ScPt3Ge2 in No. 12 was studied in r2SCAN meta-GGA, where its bare plasma frequency ωpl equals 2.64 eV, its square root of the mean-square Fermi velocity equals 3.52 ×10⁵ m/s, its resistivity–mean free path product (ρλ) equals 26.8 ×10⁻¹⁶ Ω m², its minimum unscreened plasma frequency equals 1.73 eV, its ħω_p (max) equals 3.20 eV and its resistivity–mean free path product along the best axis equals 19.7 ×10⁻¹⁶ Ω m².
Within r2SCAN meta-GGA, V5WMo2 in Pbam is found to have an average volume per atom of 14 Å^3/atom.
Within r2SCAN meta-GGA, Mg3Pd2PtGa3 in No. 189 is found to have a 11 component of the elastic stiffness tensor in Voigt notation of 135 GPa, a 12 component of the elastic stiffness tensor in Voigt notation of 88.8 GPa, a 13 component of the elastic stiffness tensor in Voigt notation of 98.0 GPa, a 33 component of the elastic stiffness tensor in Voigt notation of 103 GPa and a 44 component of the elastic stiffness tensor in Voigt notation of 49.0 GPa.
Within r2SCAN shifted to the HSE06 gap, delta-aluminum hydroxide is found to have a photon energy at which the direct absorption coefficient reaches 1 μm⁻¹ of 7.96 eV, a theoretical absorption threshold measured from the band-gap energy of 0.07 eV, a photon energy at which the direct absorption coefficient reaches 10 μm⁻¹ of 8.60 eV, a direct optical absorption coefficient α at λ = 589 nm of 0.00 per μm and a maximum theoretical PV efficiency for a 0.5-micrometer-thick absorber (direct absorption only) of 0.0 %.